Q: What does r2SCAN give for wurtz-stannite Li2CdSnS4?
A: The depth of the self-trapped hole's level is 0.77 eV and the hole self-trapping energy is 0.11 eV.

Q: What does r2SCAN+rVV10 give for As16S17 (P1, #1)?
A: The volume is 25.9 Å³ per atom.

Task: estimate the r2SCANh result for Ba24Ge7O36(PO4) (I-4m2, #119).
Answer: formation energy -2.75 eV per atom

Task: estimate the r2SCAN+U result for Mg2CoTa2O8 (C2/c, #15) (remark: the magnetic order is undecided).
Answer: largest atomic moment 2.62 μB, magnetisation 0.24 T and lead of parallel spins over the best other order 0.0 meV per magnetic atom

Q: What does r2SCAN give for NdRh2P (Cmcm, #63)?
A: The bulk modulus is 158 GPa.

Q: What does r2SCAN give for Ir2Al3 (I4/mmm) (remark: the magnetic order is undecided)?
A: The largest atomic moment is 0.34 μB, the magnetisation is 0.13 T, the size of the spin polarisation at Fermi level is 33 % and the lead of parallel spins over the best other order is 2 meV per magnetic atom.

Task: estimate the r2SCAN result for a (10-14)-oriented surface of HfTiCN (R3m, #160).
Answer: adsorption energy of whole H2O in r2SCAN -0.80 eV

Task: estimate the r2SCAN result for a (100)-oriented surface of Pr4SbTe3 (I4/mmm, #139) (remark: on (100), next to Pr).
Answer: energy of NH3's fragments side by side in r2SCAN -0.06 eV

Task: estimate the the study of doping limits (r2SCAN+rVV10, against HSE06's band edges) result for aluminium monosulfide (R3m, #160).
Answer: n-type doping limit below the conduction-band bottom -0.87 eV and p-type doping limit above the valence-band top 0.07 eV

Q: What does r2SCAN give for the (111) surface of ScCoC2 (P4/nmm) (no spin)?
A: The work function is 3.94 eV.

Q: What does PBEsol give for a (0001)-oriented surface of Ba3Pt8Tl (R3m, #160)?
A: The surface energy is 1.09 J/m².

Task: estimate the r2SCAN result for Ti8N5 (P-4m2, #115).
Answer: adsorption energy of OH by r2SCAN -2.18 eV and adsorption energy of Cl less that of OH by r2SCAN -0.52 eV